According to r2SCAN meta-GGA, Ag$_4$SbS$_5$ (I4/m) has a plasma energy ħω_p of 3.39 eV, a root-mean-square Fermi velocity of 4.25 ×10⁵ m/s, a ρ$_0$ × λ of 19.7 ×10⁻¹⁶ Ω m², a smallest principal plasma frequency of 2.35 eV, a ħω_p (max) of 4.84 eV and a ρ$_{0λ}$ along the best axis of 10.6 ×10⁻¹⁶ Ω m².
At the r2SCAN meta-GGA level, MoPt$_2$Ge$_2$Si (Pmc2$_1$) shows a plasma energy ħω_p of 3.46 eV, a root-mean-square Fermi velocity of 5.95 ×10⁵ m/s, a ρ$_0$ × λ of 25.5 ×10⁻¹⁶ Ω m², a smallest principal plasma frequency of 2.38 eV, a ħω_p (max) of 4.07 eV and a ρ$_{0λ}$ along the best axis of 19.5 ×10⁻¹⁶ Ω m².
At the r2SCAN meta-GGA level, V$_2$Rh$_6$Pt (C2/m) shows a plasma energy ħω_p of 3.42 eV, a root-mean-square Fermi velocity of 2.35 ×10⁵ m/s, a ρ$_0$ × λ of 10.9 ×10⁻¹⁶ Ω m², a smallest principal plasma frequency of 3.14 eV, a ħω_p (max) of 3.63 eV and a ρ$_{0λ}$ along the best axis of 9.47 ×10⁻¹⁶ Ω m².
According to r²SCAN+U, BiMnIrO$_6$ (P4$_2$nm) has a plasma energy ħω_p of 0.83 eV, a root-mean-square Fermi velocity of 1.78 ×10⁵ m/s, a ρ$_0$ × λ of 145 ×10⁻¹⁶ Ω m², a smallest principal plasma frequency of 0.77 eV, a ħω_p (max) of 0.95 eV and a ρ$_{0λ}$ along the best axis of 139 ×10⁻¹⁶ Ω m².
At the r2SCAN meta-GGA level, Mn2FeC (P21/c) shows a plasma energy ħω_p of 2.17 eV, a root-mean-square Fermi velocity of 2.00 ×10⁵ m/s, a ρ$_0$ × λ of 22.9 ×10⁻¹⁶ Ω m², a smallest principal plasma frequency of 1.88 eV, a ħω_p (max) of 2.47 eV and a ρ$_{0λ}$ along the best axis of 17.9 ×10⁻¹⁶ Ω m².
At the r2SCAN meta-GGA level, Sr$_2$RhPt$_3$As$_4$ (P$\bar{4}$m2) shows a plasma energy ħω_p of 4.02 eV, a root-mean-square Fermi velocity of 4.56 ×10⁵ m/s, a ρ$_0$ × λ of 15.6 ×10⁻¹⁶ Ω m², a smallest principal plasma frequency of 2.42 eV, a ħω_p (max) of 4.61 eV and a ρ$_{0λ}$ along the best axis of 11.5 ×10⁻¹⁶ Ω m².
At the r2SCAN meta-GGA level, Y$_8$RhPd$_2$ (C2/m) shows a plasma energy ħω_p of 2.30 eV, a root-mean-square Fermi velocity of 2.44 ×10⁵ m/s, a ρ$_0$ × λ of 23.9 ×10⁻¹⁶ Ω m², a smallest principal plasma frequency of 1.80 eV, a ħω_p (max) of 2.76 eV and a ρ$_{0λ}$ along the best axis of 16.7 ×10⁻¹⁶ Ω m².
At the r²SCAN+rVV10 level, Cs$_3$ThPu$_2$Se$_6$ (C2/m) shows a plasma energy ħω_p of 0.52 eV, a root-mean-square Fermi velocity of 0.63 ×10⁵ m/s, a ρ$_0$ × λ of 133 ×10⁻¹⁶ Ω m², a smallest principal plasma frequency of 0.31 eV, a ħω_p (max) of 0.65 eV and a ρ$_{0λ}$ along the best axis of 79.0 ×10⁻¹⁶ Ω m².
According to r2SCAN meta-GGA, Sr2Cu3InSn4 (P-4m2) has a plasma energy ħω_p of 4.42 eV, a root-mean-square Fermi velocity of 7.64 ×10⁵ m/s, a ρ$_0$ × λ of 20.5 ×10⁻¹⁶ Ω m², a smallest principal plasma frequency of 2.19 eV, a ħω_p (max) of 5.19 eV and a ρ$_{0λ}$ along the best axis of 15.3 ×10⁻¹⁶ Ω m².
According to r2SCAN meta-GGA, Cs$_3$Rb$_3$AlF$_8$ (R$\bar{3}$m) has a plasma energy ħω_p of 0.81 eV, a root-mean-square Fermi velocity of 2.28 ×10⁵ m/s, a ρ$_0$ × λ of 189 ×10⁻¹⁶ Ω m², a smallest principal plasma frequency of 0.67 eV, a ħω_p (max) of 0.87 eV and a ρ$_{0λ}$ along the best axis of 161 ×10⁻¹⁶ Ω m².
At the r²SCAN+rVV10 level, HfPoS (P3m1) shows a plasma energy ħω_p of 1.95 eV, a root-mean-square Fermi velocity of 3.65 ×10⁵ m/s, a ρ$_0$ × λ of 58.0 ×10⁻¹⁶ Ω m², a smallest principal plasma frequency of 0.45 eV, a ħω_p (max) of 2.37 eV and a ρ$_{0λ}$ along the best axis of 40.3 ×10⁻¹⁶ Ω m².
According to r2SCAN meta-GGA, DyRu4B4 (I4_1/acd) has a plasma energy ħω_p of 2.23 eV, a root-mean-square Fermi velocity of 1.64 ×10⁵ m/s, a ρ$_0$ × λ of 17.4 ×10⁻¹⁶ Ω m², a smallest principal plasma frequency of 1.86 eV, a ħω_p (max) of 2.40 eV and a ρ$_{0λ}$ along the best axis of 15.2 ×10⁻¹⁶ Ω m².
According to r2SCAN meta-GGA, Ag3AuF12 (P-1) has a plasma energy ħω_p of 0.41 eV, a root-mean-square Fermi velocity of 1.19 ×10⁵ m/s, a ρ$_0$ × λ of 414 ×10⁻¹⁶ Ω m², a smallest principal plasma frequency of 0.29 eV, a ħω_p (max) of 0.55 eV and a ρ$_{0λ}$ along the best axis of 280 ×10⁻¹⁶ Ω m².
At the r2SCAN meta-GGA level, ScMg$_2$Rh$_5$P$_2$ (P4/mbm) shows a plasma energy ħω_p of 3.76 eV, a root-mean-square Fermi velocity of 5.07 ×10⁵ m/s, a ρ$_0$ × λ of 19.0 ×10⁻¹⁶ Ω m², a smallest principal plasma frequency of 1.98 eV, a ħω_p (max) of 5.88 eV and a ρ$_{0λ}$ along the best axis of 8.48 ×10⁻¹⁶ Ω m².
According to r2SCAN meta-GGA, Sc5Ge2Te2 (Cmce) has a plasma energy ħω_p of 1.82 eV, a root-mean-square Fermi velocity of 2.05 ×10⁵ m/s, a ρ$_0$ × λ of 33.0 ×10⁻¹⁶ Ω m², a smallest principal plasma frequency of 1.79 eV, a ħω_p (max) of 1.86 eV and a ρ$_{0λ}$ along the best axis of 32.0 ×10⁻¹⁶ Ω m².
At the r2SCAN meta-GGA level, NbRuPd (C2/m) shows a plasma energy ħω_p of 4.44 eV, a root-mean-square Fermi velocity of 4.69 ×10⁵ m/s, a ρ$_0$ × λ of 12.8 ×10⁻¹⁶ Ω m², a smallest principal plasma frequency of 3.53 eV, a ħω_p (max) of 5.54 eV and a ρ$_{0λ}$ along the best axis of 8.12 ×10⁻¹⁶ Ω m².